DFT results

Formula  Symmetry  Theory  Number of 4p electrons per germanium atom in filled states  Centre of gravity of the occupied Ge 4p states with respect to the Fermi energy [eV]
Cu6ZnGe  P-6m2  r²SCAN  3.5  -4.46